Computed values

Within rev-vdW-DF2, SiH2I on CoSi2(111) with Si termination and an Co precoverage of 5.4 per nm² (1.12 nm² cell) is found to have a shortest Si-Co distance (adsorbate Si, surface Co) of 2.28 Å, a shortest Si-Si bond length at the adsorbate/surface interface of 2.75 Å, a shortest H-Co distance (adsorbate H, surface Co) of 1.66 Å, a shortest I-Co distance (adsorbate I, surface Co) of 2.61 Å, a Si-H bond length of the adsorbed species of 1.66 Å and a Si-I bond length of the adsorbed species of 2.65 Å.

SiH2Cl adsorbed on Co/Si-terminated CoSi(100) precovered with 3.4 CO per nm² (1.17 nm² cell) was studied in rev-vdW-DF2, where its shortest Si-Co distance (adsorbate Si, surface Co) equals 2.26 Å, its shortest Si-Si bond length at the adsorbate/surface interface equals 2.69 Å, its shortest H-Co distance (adsorbate H, surface Co) equals 1.58 Å, its shortest Cl-Co distance (adsorbate Cl, surface Co) equals 2.48 Å, its longest silicon-hydrogen bond length in the adsorbate equals 1.77 Å and its Si-Cl bond length of the adsorbed species equals 2.23 Å.